formula	space group	functional	result
Zn3NiTe5 (zinc nickel telluride)	Pm	r2SCAN+rVV10	largest atomic moment 0.47 μB; magnetisation 0.00 T; size of the spin polarisation at Fermi level 1 %; lead of parallel spins over the best other order -7 meV per magnetic atom
K4FeTe3 (potassium iron telluride)	P2_13	r2SCAN+rVV10	theoretical band gap 1.74 eV